formula	symmetry	method	formation energy [eV per atom]
LaMg<sub>2</sub>AsS<sub>5</sub>	P-1	r²SCAN+rVV10	-1.48
LaSc<sub>2</sub>NbS<sub>6</sub>	P2<sub>1</sub>/c	r²SCAN+rVV10	-2.06